Formula  Symmetry  Functional  Result
monoclinic C16H17ClO2Sn  Cc  r2SCAN+rVV10  H–C nearest-neighbor distance 1.08 Å; C–O nearest-neighbor distance 1.25 Å; first-neighbor distance r(C–C) 1.39 Å; C–Cl nearest-neighbor distance 1.78 Å; Sn–C nearest-neighbor distance 2.12 Å
Ti3Rh5Pd  P63/mcm  DFT-r2SCAN  Ti–Rh nearest-neighbor distance 2.44 Å; first-neighbor distance r(Pd–Pd) 2.69 Å; first-neighbor distance r(Rh–Rh) 2.69 Å
tetragonal Br5Cl2Cs3Ge2  I4/mmm  r2SCAN+rVV10  Ge–Cl nearest-neighbor distance 2.58 Å; Ge–Br nearest-neighbor distance 2.74 Å; Cs–Cl nearest-neighbor distance 3.42 Å; Cs–Br nearest-neighbor distance 3.66 Å
monoclinic F5GeLi  C2/c  DFT-r2SCAN  Ge–F nearest-neighbor distance 1.77 Å; Li–F nearest-neighbor distance 1.86 Å
tetragonal Br2I2Rb2Sn  I4/mmm  r2SCAN+rVV10  Sn–Br nearest-neighbor distance 2.86 Å; Sn–I nearest-neighbor distance 3.14 Å; Rb–I nearest-neighbor distance 3.61 Å
tetragonal BaF8LaRb2  I-4m2  DFT-r2SCAN  La–F nearest-neighbor distance 2.44 Å; Ba–F nearest-neighbor distance 2.67 Å; Rb–F nearest-neighbor distance 2.83 Å
cubic PRhRu  F-43m  DFT-r2SCAN  Rh–P nearest-neighbor distance 2.39 Å; Ru–P nearest-neighbor distance 2.39 Å
RbPb2YCl8  P2/m  r2SCAN+rVV10  Y–Cl nearest-neighbor distance 2.64 Å; Pb–Cl nearest-neighbor distance 2.81 Å; Rb–Cl nearest-neighbor distance 3.12 Å